[r2SCAN+rVV10] cristobalite-like GeSe2 in I-42d, substitutional Au on the Ge site (AuGe): shortest Au–Se separation, defect charge +2 = 2.47 angstrom, off-centre displacement of the Au atom at charge +2 = 1.79 angstrom, shortest Au–Se separation, defect charge +1 = 2.39 angstrom, off-centre displacement of the Au atom at charge +1 = 0.45 angstrom, shortest Au–Se separation, defect charge 0 = 2.48 angstrom, off-centre displacement of the Au atom at charge 0 = 0.20 angstrom